Calculated properties

[r2SCAN+rVV10] In2Ge2O7(010) covered by CuInS2(101): work of separation = 1.13 J/m², shortest distance across = 2.10 Å, interface dipole = 0.410 eV
[r2SCAN+rVV10] F-43m GaAs(110) on P63/mmc WS2(0001): work of separation = 0.250 J/m², shortest distance across = 3.38 Å, interface dipole = -0.0483 eV
[r2SCAN+rVV10] CuGaO2(01-12) covered by MnO(100): work of separation = 1.48 J/m², shortest distance across = 2.05 Å, interface dipole = -1.48 eV
[r2SCAN+rVV10] Im-3m Li(110) on Fm-3m Co2MnGe(110): work of separation = 1.92 J/m², shortest distance across = 2.42 Å, contact potential = -1.44 eV